cyclo[C(CH2CH3)CH2CH2CH2CH2CH2] adsorbed on Ru(0001)
functional: rev-vdW-DF2
Bader net charge Q_ads: -0.15 e
adsorption-induced work function shift Δφ for a surface area of 1.02 nm² per adsorbate: -1.26 eV
largest harmonic frequency of the adsorbed species: 3021 cm^-1